Simulation summary

crystal; space group; functional; remark; formation energy [eV per atom]
TaAlSi; P3₁12; mBEEF; -; -0.30
Cu3In2Bi; Amm2; r2SCAN+D4; doubtful: it includes the strain energy of another functional's geometry; 0.18